DFT results

Formula & Symmetry & Theory & d ln M/d ln V & Hydrostatic bulk modulus [GPa] \\
\hline
intermetallic Gd5Pt2In4 & Pbam, #55 & r²SCAN & 0.01 & 72.8 \\
intermetallic Y5Ir4Cu & P4/mmm, #123 & r²SCAN & 16.6 & 114 \\
intermetallic Ti5Ta2Nb4 & C2/m, #12 & r²SCAN & 6.14 & 132 \\
intermetallic La6RhBi2 & P-62m, #189 & r²SCAN+rVV10 & 2.76 & 47.1 \\
calcium bismuth antimonide Ca10Bi3Sb3 & P-62m, #189 & r²SCAN+rVV10 & -0.22 & 36.9 \\
Ba3Sr2Ca2 & C2/m & r²SCAN & 0.01 & 11.0 \\
intermetallic Sr5In & C2/m, #12 & r²SCAN & -0.03 & 14.5 \\
barium cobalt germanide BaCo2Ge2 & I4/mmm, #139 & r²SCAN & 1.64 & 56.7 \\
Zr6Fe7Al16 & Fm-3m & r²SCAN & 1.67 & 121 \\
CoRu2O6 & Cmmm & r²SCAN+U & 1.29 & 216 \\
Sc3MgO & Pm & r²SCAN & 4.26 & 62.2 \\
yttrium copper silicide Y3CuSi3 & C2/m, #12 & r²SCAN & 0.04 & 95.8 \\
TiHg & P4/mmm & r²SCAN & 1.00 & 113 \\
Y2ZrInO & P4/mmm & r²SCAN & 4.09 & 91.9 \\
intermetallic Mg2ZrFeRh4 & P4/mmm, #123 & r²SCAN & 0.44 & 166 \\
intermetallic MnRhPt6 & P4/mmm, #123 & r²SCAN & 0.85 & 242 \\
VAgSb & P4/nmm & r²SCAN & 2.24 & 73.0 \\
Co3Ni4Rh & C2/m & r²SCAN & 0.65 & 222 \\
Fe4NiGa2 & R-3m & r²SCAN & 0.69 & 159 \\
TaFeCo & Imma & r²SCAN & 1.94 & 183 \\
vanadium manganese silicide V4Mn5Si & P4/mmm, #123 & r²SCAN & 1.71 & 100 \\
intermetallic Mn3Co3Ga2 & Pmmm, #47 & r²SCAN & 0.96 & 103 \\
Nb4MoSe9S & R3m, #160 & r²SCAN+rVV10 & 0.93 & 36.1 \\
intermetallic VFeIrZn & F-43m, #216 & r²SCAN & 1.52 & 199 \\
CrTe2 & Cmce & r²SCAN+rVV10 & 0.44 & 36.0 \\
intermetallic Co5Al & Cmmm, #65 & r²SCAN & 0.48 & 188 \\
silver gold fluoride Ag2AuF3 & C2/m, #12 & r²SCAN & 0.51 & 40.9 \\
CrSbS2 & R-3m, #166 & r²SCAN & 0.43 & 75.2 \\
intermetallic Nb5V2 & I4/mmm, #139 & r²SCAN & 4.62 & 146 \\
intermetallic NiPd2 & I4/mmm, #139 & r²SCAN & 0.31 & 187 \\
YMn2GeSi & I4mm, #107 & r²SCAN & 0.82 & 90.2 \\
barium iron oxide Ba3Fe3O8 & Amm2, #38 & r²SCAN+U & 0.13 & 104 \\